1. Ti3Ir2Zn (P-3m1): r²SCAN interband imaginary permittivity ε″ at 0.5 eV 79, interband imaginary permittivity ε″ at 0.75 eV 45, interband imaginary permittivity ε″ at 1 eV 36, interband imaginary permittivity ε″ at 1.25 eV 28, interband imaginary permittivity ε″ at 1.5 eV 27, interband imaginary permittivity ε″ at 2 eV 19